Calculated properties

NiOsF6 (R-3); r2SCAN+U; calculated VBM–CBM gap 0.69 eV
TiNb2Os3 (P2/m); DFT-r2SCAN; atomic volume 15.6 Å3/atom
RbZn4SbAs2 (P4mm); DFT-r2SCAN; E_form -0.33 eV per atom
ZrPtGe (P-62m); DFT-r2SCAN; total magnetic moment per atom 0.00 μ_B/atom